Crystal & Space group & Functional & Electronic density of states N(E$_F$) with SO coupling [per eV per atom] \\
\hline
Eu$_3$Ge$_4$Ir$_4$ & No. 217 & r2SCAN & 1.02 \\